{"formula": "La2O3 glass", "case": "reaction La-O + NH3 → La-NH2 + H-O of one molecule with one La-O bond, reaction at one typical 2.36 Å bond, where the attacked La has 6 O ligands and the departing O binds 4 La at 100°, 120° and 133° to that bond", "xc": "r2SCAN on r2SCAN+rVV10 geometries", "remark": "barely checked against measurements; a learned potential made the glass; other bonds change too; probably about 0.2 eV too low, to judge by coupled cluster on molecules; the search is unsure in glasses with a metal; the attacked bond doesn't fully break; a higher saddle may lie on the way", "energy of the transition state with respect to the separated reactants (free molecule and glass) [eV]": 1.32}
{"formula": "β-Si3N4(0001) surface with 6.0 F atoms and 6.0 NH groups per nm²", "case": "etch step (*N)SiF3 + H2O(g) → *NH + SiF3(OH)(g) (H2O breaking the last Si-N back bond; once the site has reacted with 2 HF), supercell cross-section 1.50 nm²", "xc": "RPBE//r2SCAN+rVV10", "remark": "r2SCAN+rVV10 missed its lab check on barriers", "energy barrier from the adsorbed reactants to the transition state [eV]": 1.44, "transition-state energy minus the sum of the isolated reactant energies [eV]": 1.33, "ΔE‡_rev (adsorbed products → TS) [eV]": 2.12}
{"formula": "aluminum and tungsten co-doped HfO2, monoclinic P21/c polymorph, 12.5% and 6.25% of cation sites respectively", "case": "zero external stress, random alloy modelled by one Hf26Al4W2O64 SQS", "xc": "HSE06", "remark": "not checked against measurements", "⟨ε∞⟩": 4.25}
{"formula": "NTa", "sg": "P-6m2", "case": "freestanding (0001) thin film (t = 1.3 nm), ordered array of 6.7 hydrogen adatoms per nm² on the upper face of 9 atomic layers ending in tantalum on both sides", "xc": "r²SCAN", "remark": "not checked against measurements; for the clean film: magnetic here, unlike the bulk, perhaps spuriously; for the clean film: not relaxed again in its lowest spin state", "[E(slab + n H) − E(slab) − (n/2) E(H2)]/n without ZPE [eV]": -1.41}
{"formula": "monoclinic HfO2", "sg": "P21/c", "case": "substitutional Sn on the Hf site neighboring substitutional Mg on the Hf site, charge -1, spin 1/2, about C1 symmetry, nucleus: O with 2 Hf at 1.97 to 2.06 Å and 1 Mg at 2.01 Å, 2.77 Å from the atom with the most spin", "xc": "r2SCAN on HSE06 geometries", "remark": "this charge is never the stable one", "¹⁷O quadrupole coupling constant [MHz]": 0.98, "integrated spin magnetization in the atom's Voronoi volume [electrons]": 0.032}
{"formula": "cubic O3Y2", "sg": "Ia-3", "case": "interstitial Zn, lowest-energy structure on the migration pathway", "xc": "r²SCAN", "remark": "not checked against measurements", "relaxation volume (charge state +2, electron reservoir at the VBM) [Å^3]": 10.5, "relaxation volume in charge state +2 with the Fermi level at the conduction band minimum [Å^3]": 19.2}
{"formula": "one Re adatom on free-standing monolayer 1H-MoS2 with one Mo replaced by Nb", "case": "as adsorbed", "xc": "r2SCAN+rVV10", "remark": "this method missed its lab check", "perpendicular distance from the mid-plane of the sheet [Å]": 2.82}
{"formula": "Si3N4/Al0.25Ga0.75N system (polar Al0.25Ga0.75N orientations)", "case": "Si atom (bonded to 3 N at 1.76 to 1.83 Å and 1 Si at 2.58 Å; 1.3 Å from the defect's centre; 3.3 Å into the amorphous Si3N4 from the interface at the N face (000-1) of Al0.25Ga0.75N) at an N vacancy (charge +1; 4.0 Å into the amorphous Si3N4 from the interface at the N face (000-1) of Al0.25Ga0.75N) in a stack", "xc": "HSE06 ΔSCF", "remark": "atoms' shifts narrowly missed their lab check; one small model of the interface; the frozen core made Si's shifts 12% too large in test molecules", "Si 2p core-level shift relative to the same atom in the defect-free structure [eV]": 0.58}
{"formula": "HCl/Si(100) at a coverage of 0.8 HCl per nm² (starting from the clean p(2×2) buckled-dimer surface)", "case": "recoil ejection of H from the surface, H bonded to 1 surface Si atom and 0.49 Å lower than the highest atom, initial velocity along the outward normal, 1.18 nm² supercell, T = 0 K", "xc": "PBEsol on r2SCAN geometries", "remark": "the same calculation in r2SCAN missed its lab check on differences between elements' cohesive energies", "frozen-geometry removal energy E_rem of neutral H [eV]": 3.47}
{"formula": "α-cristobalite SiO2(101) slab with 4.9 single Si–OH groups per square nanometer of surface", "case": "reaction O-La(C5H5)2* + H2O → O-La(C5H5)(OH)* + CpH (co-reactant's ligand exchange; following O-H* + LaCp3 → O-La(C5H5)2* + CpH; the grafted La is bonded to two O and two OH of the surface), slab area 1.63 nm² per cell", "xc": "RPBE//r2SCAN+rVV10", "remark": "not checked against measurements", "binding energy of the reactant to the surface (negative if bound) [eV]": -0.38, "reaction energy from separated reactants to separated products [eV]": -0.24, "relative energy of the adsorbed product state before desorption (separated reactants = 0) [eV]": 0.00, "E_des of the gas-phase product [eV]": -0.24}
{"formula": "h-BN", "sg": "P63/mmc", "case": "O on N's site next to interstitial H, at the measured lattice, charge +1, spin 1/2, about Cs symmetry, nucleus: N with 3 B at 1.46 Å, 1.81 Å from the atom with the most spin", "xc": "DD-PBE0 on HSE06 geometries", "¹⁴N isotropic hyperfine coupling constant [MHz]": 21.2, "¹⁴N dipolar HFCC A_dip (A∥ = A_iso + 2A_dip) [MHz]": 9.10, "¹⁴N NQCC [MHz]": 0.88, "integrated spin magnetization in the atom's Voronoi volume [electrons]": 0.164}
{"formula": "HF2⁻-induced splitting of SiF3-OSiH3 (SiO2 model cluster) at its Si–O bond under aqueous conditions", "case": "2 additional explicit water molecules, 1 M etchant, associative mechanism", "xc": "ωB97M-V/SMD//B3LYP-D4", "remark": "this method missed its lab check", "Gibbs free energy of the fourth transition state (Si-O bond cleavage) relative to the separated reactants at 25 °C [kJ/mol]": -26.0, "G(product complex) − G(separated reactants) at 25 °C [kJ/mol]": -46.8}
{"formula": "CCHC* dissociation into CHC* and C* on Rh(211) with 19.7 preadsorbed O atoms per nm²", "case": "cell cross-section 1.07 nm^2", "xc": "r2SCAN+rVV10//rev-vdW-DF2", "remark": "not checked against measurements; the surface itself rearranges; the energy of spin polarization is rev-vdW-DF2's; the layer rearranges into a higher form than its reference, and a lower one may exist; an adsorbed state may be short-lived; may include a further rebuilding of the surface; the slab's lower magnetic state isn't used", "reaction energy E_rxn, non-interacting separate adsorbates [eV]": 0.43}
{"formula": "C-type O3Sc2", "case": "Sc monovacancy, Sc site with O coordination number 6 and average bond distance 2.12 Å, supercell moment 1 μB for charge -2, 0 μB for charge -3", "xc": "HSE06", "remark": "one charge is never the lowest (negative U); the carrier changes its orbital on the way; from an extrapolated curve; such barriers missed their lab check, and real ones can be far lower", "hole capture barrier Eb (classical, CCD, initial charge state q = -3) [eV]": 0.03}
{"formula": "sapphire (Al2O3)", "case": "substitutional Ag on the Al site, charge +1, spin 1/2, about C1 symmetry, nucleus: O with 3 Al at 1.85 to 1.99 Å and 1 Ag at 2.12 Å, 2.12 Å from the atom with the most spin", "xc": "r2SCAN on HSE06 geometries", "integrated spin magnetization in the atom's Voronoi volume [electrons]": 0.231}
{"formula": "surface reaction Al(N(CH3)2)F(ads) → Al(N(CH3)2)(ads) + F(ads) on NiAl(100) with Al termination", "xc": "optB88-vdW//rev-vdW-DF2", "remark": "this method puts whole depositions too far uphill", "reaction energy E_rxn, non-interacting separate adsorbates [eV]": 0.02}